| Crystal | Symmetry | System | Method | Remark | Result |
|---|---|---|---|---|---|
| (10-10) Y3PBi2 surface | No. 164 | 14.6-Å-thick slab | PBEsol | - | mean NN distance 2.886 Å; z_max − z_min of the slab's atomic positions 13.90 Å; minimum nearest-neighbour distance 2.611 Å |
| (0001) hexagonal SnNi3 surface | - | 4.2-Å-thick slab | r2SCAN | - | mean NN distance 2.473 Å; z_max − z_min of the slab's atomic positions 2.596 Å; minimum nearest-neighbour distance 2.414 Å |
| YTi2Al4 | I4/mmm | (100) surface, 10.3 Å film | r2SCAN | - | mean NN distance 2.706 Å; z_max − z_min of the slab's atomic positions 9.491 Å; minimum nearest-neighbour distance 2.603 Å |
| (10-11) AgPt2Mg6 surface | No. 164 | 7.2-Å-thick slab | r2SCAN | - | mean NN distance 2.645 Å; z_max − z_min of the slab's atomic positions 7.035 Å; minimum nearest-neighbour distance 2.555 Å |
| SrNi3Ge2 | P63/mmc | (10-10) surface, 10.4 Å film | r2SCAN | - | mean NN distance 2.465 Å; z_max − z_min of the slab's atomic positions 9.223 Å; minimum nearest-neighbour distance 2.228 Å |
| Zr2TiS4Se2 | Cm | sheet, 1 layer | rVV10 | - | mean NN distance 2.522 Å; out-of-plane distance between the outermost atoms 3.108 Å; a-axis length 3.669 Å; b-axis length 9.700 Å |
| (010) Pt2CoGe4 surface | No. 12 | 8.3-Å-thick slab | r2SCAN | - | mean NN distance 2.364 Å; z_max − z_min of the slab's atomic positions 6.765 Å; minimum nearest-neighbour distance 2.271 Å |
| (0001) Fe3Mn surface | No. 194 | 9.7-Å-thick slab | r2SCAN | - | mean NN distance 2.519 Å; z_max − z_min of the slab's atomic positions 9.011 Å; minimum nearest-neighbour distance 2.430 Å |
| (10-10) Al3IrMg2 surface | No. 194 | 13.6-Å-thick slab | r2SCAN | - | mean NN distance 2.710 Å; z_max − z_min of the slab's atomic positions 12.16 Å; minimum nearest-neighbour distance 2.552 Å |
| (10-10) ZrPo surface | No. 194 | 9.8-Å-thick slab | r2SCAN | - | mean NN distance 2.898 Å; z_max − z_min of the slab's atomic positions 8.771 Å; minimum nearest-neighbour distance 2.816 Å |
| GaSb | - | film, in (100) orientation,, roughly 14 Å in thickness, outermost Sb sites occupied by Bi | PBEsol | - | mean NN distance 2.822 Å; out-of-plane distance between the outermost atoms 11.64 Å; separation between a replacement atom and the closest atom in the rest of the thin film 2.847 Å |
| (0001) Zn2Co3Nb2 surface | No. 166 | 12.6-Å-thick slab | r2SCAN | - | mean NN distance 2.452 Å; z_max − z_min of the slab's atomic positions 11.30 Å; minimum nearest-neighbour distance 2.415 Å |
| Pd2Au3In8 | Cmmm | (010) surface, 13.0 Å film | r2SCAN | - | mean NN distance 2.742 Å; z_max − z_min of the slab's atomic positions 12.19 Å; minimum nearest-neighbour distance 2.586 Å |
| Ca2MgAu | P4/mmm | (110) surface, 10.2 Å film | r2SCAN | - | mean NN distance 3.088 Å; z_max − z_min of the slab's atomic positions 7.819 Å; minimum nearest-neighbour distance 2.962 Å |
| (100) SnAg2BeS4 surface | No. 82 | 8.4-Å-thick slab | HSE06 | - | mean NN distance 2.209 Å; z_max − z_min of the slab's atomic positions 9.093 Å; minimum nearest-neighbour distance 1.975 Å |
| (110) MnMoSc2 surface | No. 99 | 4.3-Å-thick slab | r2SCAN | - | mean NN distance 2.502 Å; z_max − z_min of the slab's atomic positions 2.319 Å; minimum nearest-neighbour distance 2.207 Å |
| (10-10) NiCsI3 surface | No. 194 | 20.5-Å-thick slab | HSE06 | not the ground state | mean NN distance 3.021 Å; z_max − z_min of the slab's atomic positions 18.55 Å; minimum nearest-neighbour distance 2.741 Å |
| (100) AlCu2Ni surface | No. 139 | 7.0-Å-thick slab | r2SCAN | - | mean NN distance 2.451 Å; z_max − z_min of the slab's atomic positions 5.249 Å; minimum nearest-neighbour distance 2.404 Å |
| (10-10) β-Be3N2 surface | - | 9.8-Å-thick slab | HSE06 | - | mean NN distance 1.654 Å; z_max − z_min of the slab's atomic positions 8.909 Å; minimum nearest-neighbour distance 1.530 Å |
| Ni2Co | - | film, in (0001) orientation,, ~12 Å thick ({111} of the parent cubic lattice), outermost Ni replaced by Cu | PBEsol | - | mean NN distance 2.431 Å; out-of-plane distance between the outermost atoms 10.10 Å; separation between a replacement atom and the closest atom in the rest of the thin film 2.508 Å |
| (110) PdMoHf2 surface | No. 123 | 4.7-Å-thick slab | r2SCAN | - | mean NN distance 2.692 Å; z_max − z_min of the slab's atomic positions 2.265 Å; minimum nearest-neighbour distance 2.685 Å |
| TiAu4 | I4/m | (101) surface, 10.1 Å film | r2SCAN | - | mean NN distance 2.736 Å; z_max − z_min of the slab's atomic positions 9.461 Å; minimum nearest-neighbour distance 2.662 Å |
| (010) Ag2Au3Ba3 surface | No. 63 | 11.6-Å-thick slab | r2SCAN | - | mean NN distance 2.998 Å; z_max − z_min of the slab's atomic positions 9.274 Å; minimum nearest-neighbour distance 2.770 Å |
| (11-20) Co3Rh2Ru2 surface | No. 160 | 5.2-Å-thick slab | r2SCAN | doubtful | mean NN distance 2.434 Å; z_max − z_min of the slab's atomic positions 3.903 Å; minimum nearest-neighbour distance 2.311 Å |
| (100) InPt2Ca2 surface | No. 15 | 19.3-Å-thick slab | r2SCAN | - | mean NN distance 2.777 Å; z_max − z_min of the slab's atomic positions 17.74 Å; minimum nearest-neighbour distance 2.619 Å |
| (110) chalcopyrite GaInAs2 surface | - | 10.4-Å-thick slab | HSE06 | - | mean NN distance 2.495 Å; z_max − z_min of the slab's atomic positions 9.015 Å; minimum nearest-neighbour distance 2.422 Å |
| Tl2ZrBr6 | - | (001) film, about 12 Å thick (on the ordered crystal's own axes), with Cl for the outermost Br | PBEsol | - | mean NN distance 2.712 Å; out-of-plane distance between the outermost atoms 9.725 Å; separation between a replacement atom and the closest atom in the rest of the thin film 2.384 Å |
| V2ZrHf2Se10 | No. 12 | isolated sheet, 1L | r2SCAN+D3(BJ) | - | mean NN distance 2.584 Å; out-of-plane distance between the outermost atoms 3.208 Å; a-axis length 3.636 Å; b-axis length 31.40 Å |
| Sr2Ni3 | - | (100) film, about 8 Å thick, with Ba for the outermost Sr | PBEsol | - | mean NN distance 2.571 Å; out-of-plane distance between the outermost atoms 7.430 Å; separation between a replacement atom and the closest atom in the rest of the thin film 3.001 Å |
| (100) SnAgBaNaSe4 surface | No. 82 | 3.7-Å-thick slab | HSE06 | - | mean NN distance 2.638 Å; z_max − z_min of the slab's atomic positions 2.885 Å; minimum nearest-neighbour distance 2.492 Å |
| (11-20) Ga4HgSb4Te surface | No. 160 | 8.7-Å-thick slab | HSE06 | - | mean NN distance 2.650 Å; z_max − z_min of the slab's atomic positions 7.441 Å; minimum nearest-neighbour distance 2.590 Å |
| (10-10) GaIrSc surface | No. 189 | 12.1-Å-thick slab | r2SCAN | - | mean NN distance 2.608 Å; z_max − z_min of the slab's atomic positions 10.45 Å; minimum nearest-neighbour distance 2.536 Å |